Task: estimate the r²SCAN result for MnAu in P4/mmm.
Answer: interband ε2 (0.5 eV) 39, interband ε2 (0.75 eV) 46, interband ε2 (1 eV) 33, interband ε2 (1.25 eV) 17, interband ε2 (1.5 eV) 12 and interband ε2 (2 eV) 12

Q: What does r²SCAN give for Rh2CuAl4 in P4/mmm?
A: The nearest neighbours (Rh–Al) is 2.52 Å and the nearest neighbours (Cu–Al) is 2.58 Å.

Task: estimate the r²SCAN result for SmNi4Sn2 in I4/mcm.
Answer: interband ε2 (0.5 eV) 51, interband ε2 (0.75 eV) 35, interband ε2 (1 eV) 26, interband ε2 (1.25 eV) 23, interband ε2 (1.5 eV) 22 and interband ε2 (2 eV) 14

Q: What does r²SCAN give for BaCo2Ga3Al6 in P6/mmm?
A: The width of hyperbolic range is 0.10 eV and the mean interband ε2 from 800 to 2500 nm is 19.

Task: estimate the r²SCAN result for BaAgGa2Sn in Imm2.
Answer: energy of formation -0.43 eV per atom

Task: estimate the r²SCAN result for Ti3NiBi in P21/m.
Answer: elastic constant (C44) 57.8 GPa, elastic constant (C55) 46.3 GPa, elastic constant (C66) 66.2 GPa, elastic constant (C15) 8.2 GPa, elastic constant (C25) 14.6 GPa and elastic constant (C35) -17.6 GPa

Task: estimate the r²SCAN result for CoNi2Cu2 in P-3m1.
Answer: mean Bader basin volume (Co) 10.5 Å³, mean Bader basin volume (Ni) 11.0 Å³ and mean Bader basin volume (Cu) 11.1 Å³

Task: estimate the r²SCAN result for TiCd in P4/nmm.
Answer: unscreened plasma energy of free electrons 4.24 eV, least unscreened plasma energy over polarisations 3.68 eV, lowest plasmon 11.62 eV, sunlight absorbed by an opaque piece 40 %, daylight through a 10 nm film 17 % and width of hyperbolic range 0.00 eV

Task: estimate the r²SCAN result for cubic antiperovskite Ca3GeO in Pm-3m.
Answer: gap slope with pressure -22.0 meV/GPa, calculated gap slope with log volume 1.42 eV, calculated least direct gap slope with log volume 1.42 eV and hydrostatic bulk modulus 64.6 GPa

Task: estimate the r²SCAN+U result for MnSnO4 in I-4m2.
Answer: bulk over shear modulus 2.80, longitudinal sound speed 6.79 km/s, transverse sound speed 3.34 km/s, mean sound speed 3.75 km/s, Debye temperature 487 K and minimum lattice thermal conductivity 1.4 W/(m K)

Task: estimate the r²SCAN result for Ag2BiZnF8 in P2/m.
Answer: field gradient Vzz (Ag) -9.44 ×10²¹ V/m², field gradient's asymmetry (Ag) 0.35, field gradient Vzz (Bi) -23.3 ×10²¹ V/m², field gradient's asymmetry (Bi) 0.90, quadrupole coupling size (Bi) 238 MHz and highest NQR line (Bi) 37.0 MHz

Q: What does r²SCAN give for Au7Sb3 in Immm?
A: The bulk modulus is 101 GPa.

Task: estimate the r²SCAN+rVV10 result for RbCeMnSe3 in Cmcm.
Answer: mean electron mass 9.00 electron masses

Q: What does r²SCAN give for Ca3La in R-3m?
A: The resistivity times mean free path along worst axis is 45.1 ×10⁻¹⁶ Ω m².

Q: What does HSE06 give for Nd(BF4)3 in P63/m (remark: 4f levels left out)?
A: The calculated band gap is 10.22 eV.

Q: What does r²SCAN give for Mg5TiPt6 in Immm?
A: The interband ε2 (0.5 eV) is 44, the interband ε2 (0.75 eV) is 48, the interband ε2 (1 eV) is 44, the interband ε2 (1.25 eV) is 39, the interband ε2 (1.5 eV) is 33 and the interband ε2 (2 eV) is 22.